rev-vdW-DF2//r2SCAN+rVV10 gives the reaction Al(py)* + 3 F* → Al vacancy + AlF3(py)(g) (py = pyridine) at a top Al atom (originally bonded to 6 F) on α-AlF3(01-12) at its sixfold site (1.92 nm² cell) (remark: not checked against measurements; a state may be metastable) an E_des of the etch product of 4.72 eV.